Computed values

1. SiF2I2 on the Si/Ti-terminated (0001) surface of Ti5Si3: detailed balance with unit sticking on rev-vdW-DF2 (remark: this method missed its lab check on binding energies; the program warned about an electronic state; an adsorbate has partly split) log10 k_des(200 °C) in s⁻¹ -10.8, log10 k_des(300 °C) in s⁻¹ -6.0, log10 k_des(400 °C) in s⁻¹ -2.6
2. MeCpH adsorbed on Si-terminated HfSi(210) (axes b < c < a), MeCpH: 1-methylcyclopentadiene: detailed balance with unit sticking on optB88-vdW//rev-vdW-DF2 (remark: the same calculation in rev-vdW-DF2 missed its lab check on binding energies) log10 k_des(200 °C) in s⁻¹ 5.7, log10 k_des(300 °C) in s⁻¹ 7.9, log10 k_des(400 °C) in s⁻¹ 9.4
3. Pt(111) with adsorbed Al(CH3)F2: detailed balance with unit sticking on rev-vdW-DF2 (remark: this method missed its lab check on binding energies; a bond is so stretched that an adsorbate may be little more than its pieces) log10 k_des(200 °C) in s⁻¹ -0.8, log10 k_des(300 °C) in s⁻¹ 2.2, log10 k_des(400 °C) in s⁻¹ 4.3
4. AlH2Cl adsorbed on Al-terminated NiAl(100): detailed balance with unit sticking on r2SCAN+rVV10//rev-vdW-DF2 (remark: the same calculation in rev-vdW-DF2 missed its lab check on binding energies) log10 k_des(200 °C) in s⁻¹ -14.2, log10 k_des(300 °C) in s⁻¹ -8.8, log10 k_des(400 °C) in s⁻¹ -5.1
5. ZrF4 adsorbate on D0₂₃-type ZrAl3(110), Al termination: detailed balance with unit sticking on r2SCAN+rVV10//rev-vdW-DF2 (remark: the same calculation in rev-vdW-DF2 missed its lab check on binding energies) log10 k_des(200 °C) in s⁻¹ -9.0, log10 k_des(300 °C) in s⁻¹ -4.4, log10 k_des(400 °C) in s⁻¹ -1.2
6. Rh(100) with adsorbed BF3: detailed balance with unit sticking on optB88-vdW//rev-vdW-DF2 (remark: the same calculation in rev-vdW-DF2 missed its lab check on binding energies) log10 k_des(200 °C) in s⁻¹ 12.0, log10 k_des(300 °C) in s⁻¹ 12.3, log10 k_des(400 °C) in s⁻¹ 12.5
7. PH3 on the Al/Ru-terminated (110) surface of RuAl: detailed balance with unit sticking on rev-vdW-DF2 (remark: this method missed its lab check on binding energies; some starts fell apart, so it may be short-lived) log10 k_des(200 °C) in s⁻¹ -2.0, log10 k_des(300 °C) in s⁻¹ 1.0, log10 k_des(400 °C) in s⁻¹ 3.1
8. Cu(hfac)(vtms) adsorbed on Al/Cu-terminated θ-CuAl2(101), hfac: hexafluoroacetylacetonate, vtms: vinyltrimethylsilane, SiC5H12: detailed balance with unit sticking on optB88-vdW//rev-vdW-DF2 (remark: the same calculation in rev-vdW-DF2 missed its lab check on binding energies; some starts fell apart, so it may be short-lived) log10 k_des(200 °C) in s⁻¹ -7.6, log10 k_des(300 °C) in s⁻¹ -3.1, log10 k_des(400 °C) in s⁻¹ 0.0